Computed values

formula	case	theory	remark	¹¹B isotropic HFCC [MHz]	¹¹B anisotropic hyperfine constant b (A∥ = a + 2b) [MHz]
hexagonal BN	antisite B on the N sublattice, at the measured lattice, charge +1, spin 1/2, about C1 symmetry, nucleus: B with 2 N at 1.41 to 1.44 Å and 1 B at 1.71 Å, 1.71 Å from the atom with the most spin	r²SCAN on HSE06 geometries	the state is in doubt; in a test radical the isotropic part was over 25% off the all-electron value	75.4	12.9